| Formula | Space group | Case | Functional | Result |
|---|---|---|---|---|
| In$_{3}$GaAlSb$_{5}$ | R3m | - | DFT-r2SCAN | atomic volume 32.8 Å³/atom |
| Al3InN4 | Amm2 | Imm2 order | DFT-r2SCAN | energy difference ΔE with respect to the P$\bar{4}$3m ordered configuration 23.93 meV per atom |
| Ba$_{3}$Si$_{2}$ | P4$_{3}$2$_{1}$2 | - | PBE+D3(BJ) | bulk modulus B 34 GPa |
| ZnAl | R$\bar{3}$m | +3% biaxial strain parallel to (0001) | DFT-PBE | unit cell dimension a 2.958 Å; cell length c 12.95 Å; calculated density 4.687 g/cm3; avg. NN distance r$_{NN}$ 2.753 Å; minimum distance from Zn to its nearest neighbors 2.753 Å; longest Zn–neighbour distance in the first coordination sphere 2.958 Å |